First-principles data

gaseous IrCp(SMe2), name: (cyclopentadienyl)(dimethyl sulfide)iridium
functional: binary-encounter-Bethe (BEB) theory on Hartree-Fock orbitals with an ωB97M-V threshold
remark: not checked against measurements; Hartree-Fock's electronic state may differ from DFT's; a ground state's spin is unsure
total electron-impact ionization cross section at 50 eV: 26.8 Å²
total electron-impact ionization cross section at 70 eV: 27.9 Å²
total electron-impact ionization cross section at 100 eV: 26.9 Å²
total electron-impact ionization cross section at 200 eV: 21.1 Å²
total electron-impact ionization cross section at 500 eV: 12.3 Å²
total electron-impact ionization cross section at 1000 eV: 7.41 Å²

gaseous Si2H5(NiPr2), name: (diisopropylamino)disilane
functional: binary-encounter-Bethe (BEB) theory on Hartree-Fock orbitals with an ωB97M-V threshold
remark: not checked against measurements
total electron-impact ionization cross section at 50 eV: 24.6 Å²
total electron-impact ionization cross section at 70 eV: 25.8 Å²
total electron-impact ionization cross section at 100 eV: 24.9 Å²
total electron-impact ionization cross section at 200 eV: 19.4 Å²
total electron-impact ionization cross section at 500 eV: 11.2 Å²
total electron-impact ionization cross section at 1000 eV: 6.75 Å²

gaseous Ru(C4H6)(CO), name: (butadiene)(carbonyl)ruthenium
functional: binary-encounter-Bethe (BEB) theory on Hartree-Fock orbitals with an ωB97M-V threshold
remark: not checked against measurements; Hartree-Fock's electronic state may differ from DFT's
total electron-impact ionization cross section at 50 eV: 17.1 Å²
total electron-impact ionization cross section at 70 eV: 18.1 Å²
total electron-impact ionization cross section at 100 eV: 17.8 Å²
total electron-impact ionization cross section at 200 eV: 14.4 Å²
total electron-impact ionization cross section at 500 eV: 8.61 Å²
total electron-impact ionization cross section at 1000 eV: 5.26 Å²

gaseous GaMe(OSiMe3), name: methyl(trimethylsiloxo)gallium
functional: binary-encounter-Bethe (BEB) theory on Hartree-Fock orbitals with an ωB97M-V threshold
remark: not checked against measurements
total electron-impact ionization cross section at 50 eV: 17.9 Å²
total electron-impact ionization cross section at 70 eV: 19.0 Å²
total electron-impact ionization cross section at 100 eV: 18.5 Å²
total electron-impact ionization cross section at 200 eV: 14.8 Å²
total electron-impact ionization cross section at 500 eV: 8.86 Å²
total electron-impact ionization cross section at 1000 eV: 5.45 Å²